At the hybrid DFT (HSE06) level, Re on Si's site in beta-Si3N4 (P63/m) (charge 0, spin 1/2, about Cs symmetry, nucleus: Si with 4 N at 1.69 to 1.74 Å, 3.03 Å from the atom with the most spin, mean of 2 alike) (remark: the isotropic part lacks core polarization) shows a ²⁹Si principal hyperfine coupling constant (smallest in magnitude) of 2.57 MHz, an intermediate-magnitude principal value of the ²⁹Si hyperfine tensor of 4.15 MHz and a largest-magnitude principal component of A(²⁹Si) of 4.97 MHz.

According to hybrid DFT (HSE06), the (O(C)–S(C)) defect complex in 4H-SiC (4H polytype, charge +1, spin 1/2, on the hexagonal site of C and the hexagonal site of C, about C1 symmetry, nucleus: Si with 1 O at 1.87 Å, 2 C at 1.88 to 1.89 Å, 1 Si at 2.39 Å and 1 S at 2.48 Å, 3.1 Å from the atom with the most spin) (remark: probably depends on the cell's size; sensitive to the k-mesh; rough, as it's sensitive to the k-mesh; the isotropic part lacks core polarization) has a ²⁹Si principal hyperfine coupling constant (smallest in magnitude) of -27.7 MHz, an intermediate-magnitude principal value of the ²⁹Si hyperfine tensor of -29.5 MHz and a largest-magnitude principal component of A(²⁹Si) of -44.7 MHz.

At the hybrid DFT (HSE06) level, Pt on Si's site next to Sn on Si's site in diamond cubic Si (Fd-3m) (charge +1, spin 1/2, about Cs symmetry, nucleus: Si with 1 Pt at 2.34 Å and 3 Si at 2.34 to 2.39 Å, 4.04 Å from the atom with the most spin, mean of 2 alike) (remark: the isotropic part lacks core polarization) shows a ²⁹Si principal hyperfine coupling constant (smallest in magnitude) of -5.77 MHz, an intermediate-magnitude principal value of the ²⁹Si hyperfine tensor of -7.62 MHz and a largest-magnitude principal component of A(²⁹Si) of -28.6 MHz.